Simulation summary

Formula, Symmetry, Functional, Result
zirconium platinum silicide Zr2PtSi2, Immm, r2SCAN+SOC, density of states within about 0.4 eV of the Fermi level 0.508 states/eV per atom
NbPtS4Se2Ta, Cm, r2SCAN+D3(BJ), density of states within about 0.4 eV of the Fermi level 0.147 states/eV per atom; shear modulus (Hill average) 26.48 GPa; Young's modulus (Hill average) 66.80 GPa; energy of mixing from PtNb2S4Se2 and PtTa2S4Se2 in the C2/m structure -0.231 meV/atom; Poisson's ratio (Hill average) 0.261